Computed values

r2SCAN gives HfIr2Al3 (Pmc21) an elastic tensor component C44 of 70.4 GPa, an elastic tensor component C55 of 82.5 GPa and an elastic tensor component C66 of 82.5 GPa.

r2SCAN predicts that hexagonal Lu5Ga3 (P6_3/mcm) has a R at λ = 450 nm of 50 %, a R at λ = 550 nm of 52 %, a R at λ = 633 nm of 54 % and a R at λ = 650 nm of 54 %.

r2SCAN gives tetragonal TiV5Ga2 (P-4m2) a real part of the dielectric function at 633 nm of 5.7 and an imaginary part of the dielectric constant at a wavelength of 633 nm of 26.

r²SCAN+rVV10 gives cubic Cs2NaCuCl6 (Fm-3m) a maximum sphere-projected spin moment of 0.83 Bohr magnetons.